a-In–Ga–Zn–O with cation ratio In:Ga:Zn = 4:1:1, In atom (bonded to 4 O; to 5 O without the defect; 2.47 Å from the defect) at an O vacancy (charge 0; the missing O was bonded to 4 In; nearest metals In at 2.0 Å, In at 2.1 Å, In at 2.5 Å, In at 2.7 Å and Ga at 3.4 Å)
functional: DFT (r2SCAN)
remark: not checked against measurements; a learned potential made the glass; with the core hole its sign may differ
initial-state In 1s binding-energy shift (relative to its element's mean in the defect-free film): 0.69 eV
initial-state In 1s binding-energy shift (relative to the same atom without the defect): 0.48 eV

reaction HI* → H* + I* on Al/Co-terminated CoAl(110) precovered with 3.3 I per nm², 0.91 nm² cell
functional: RPBE//rev-vdW-DF2
remark: the saddle is mainly another motion than the bond's breaking; the clean surface's value is doubtful
energy of the transition state less that on the clean surface, both relative to the gas: -0.04 eV

θ-CuAl<sub>2</sub> with Cl substituted on Cu sites at the (112)[1-10] symmetric tilt grain boundary, substituting for Cu 0.7 Å from the boundary plane, one solute atom per 0.83 nm²
functional: DFT (r2SCAN)
remark: not checked against measurements; the solute relaxes over 1 Å off that site
segregation energy from its most stable form, off the lattice sites beside an empty Cu site, in bulk CuAl2 (negative if bound): -0.81 eV

gaseous BMe2(NiPr2), name: (diisopropylamino)dimethylborane
functional: B2GP-PLYP-D3(BJ)//ωB97X-D3(BJ)
vertical ionization energy: 8.61 eV

wurtzite Al<sub>0.67</sub>Sc<sub>0.33</sub>N(0001) film sandwiched between two Mo(110) electrodes under short-circuit boundary conditions, 8 cation planes thick, ordered alloy with zigzag chains of the rarer cation, bcc Mo strained to fit the film, single domain, with Ga in place of all the outermost cations at its top interface, at the bottom electrode
functional: r²SCAN+rVV10
remark: this method missed its lab check; an interface reacted; includes any change in the interface's bonding
change in the electron barrier on polarization switching (pointing away from the electrode minus toward it): -0.55 eV
effective screening length: -0.021 Å

a-In–Ga–Zn–O with cation ratio In:Ga:Zn = 1:1:4, O atom (bonded to 1 Ga and 2 Zn; 2.86 Å from the defect) at an O vacancy holding two H (charge 0; as two H on metals; the missing O was bonded to 1 In, 1 Ga and 2 Zn; nearest metals Ga at 1.8 Å, Zn at 2.1 Å, In at 2.4 Å, Zn at 2.6 Å and Ga at 3.3 Å)
functional: HSE06 on r²SCAN geometries
remark: such values missed their lab check; a learned potential made the glass
quadrupole coupling C_Q of ¹⁷O: 5.87 MHz

bilayer of α-In2Se3-type In2Te3 (fourfold side down) in AbBcA CaAbC stacking, sites lettered from the bottom, anions in capitals
functional: r²SCAN+rVV10
remark: rough, as the gap is nearly or fully closed; a layer's own planes slip at some shifts, so it may keep its form only by symmetry
interlayer spacing between the facing atomic planes: 3.366 Å
interlayer shear mode of rigid layers: 10.0 cm-1
interlayer breathing mode of rigid layers: 18.3 cm-1

pristine Ru(0001), band of the symmetric Ti-Cl stretch of Cl bonded to Ru and Ti (mixed with the Ti-Cl stretch of Cl bonded to two Ru and Ti; Ru-Ti stretch of Ti bonded to three Cl and Ru; one mode per cell) at the reacting site after the step TiCl4 → TiCl3* + Cl*, 1.0 nm² cell
functional: DFT-PBEsol
remark: the product may have lower forms
mean length of the stretching bonds: 2.321 Å